Task: estimate the r2SCAN on HSE06 geometries result for an yttrium interstitial defect (Y_i) in Si (charge +2, spin 1/2, about C3v symmetry, nucleus: Si with 4 Si at 2.34 to 2.36 Å, 4.58 Å from the atom with the most spin, mean of 3 alike) (remark: rough, as it's sensitive to the k-mesh; the isotropic part lacks core polarization).
Answer: isotropic hyperfine constant a(²⁹Si) -11.2 MHz and A_dip(²⁹Si) (A∥ = A_iso + 2A_dip) -0.31 MHz

Task: estimate the r2SCAN on HSE06 geometries result for a defect pair of chlorine substituting for carbon and a missing carbon atom (Cl_C–v_C) in 4H-SiC (4H polytype, charge +2, spin 1/2, on the quasi-cubic site of C and the quasi-cubic site of C, about C1 symmetry, nucleus: Si with 2 C at 2.01 to 2.04 Å and 3 Si at 2.30 to 2.65 Å, 2.65 Å from the atom with the most spin) (remark: the isotropic part lacks core polarization).
Answer: isotropic hyperfine constant a(²⁹Si) 74.1 MHz and A_dip(²⁹Si) (A∥ = A_iso + 2A_dip) -9.34 MHz

Task: estimate the HSE06 result for a defect pair of zirconium substituting for silicon and a missing silicon atom (Zr_Si–v_Si) in low quartz (SiO2) (charge -1, spin 1/2, about C1 symmetry, nucleus: Si with 4 O at 1.61 to 1.62 Å, 4.15 Å from the atom with the most spin) (remark: the isotropic part lacks core polarization).
Answer: isotropic hyperfine constant a(²⁹Si) -0.65 MHz and A_dip(²⁹Si) (A∥ = A_iso + 2A_dip) -0.26 MHz

Task: estimate the HSE06 result for titanium substituting for silicon (Ti_Si) in β-Si3N4 (space group P63/m, no. 176) (charge -1, spin 1/2, about Cs symmetry, nucleus: Si with 4 N at 1.68 to 1.76 Å, 3.0 Å from the atom with the most spin, mean of 2 alike) (remark: the isotropic part lacks core polarization).
Answer: isotropic hyperfine constant a(²⁹Si) -16.4 MHz and A_dip(²⁹Si) (A∥ = A_iso + 2A_dip) 0.52 MHz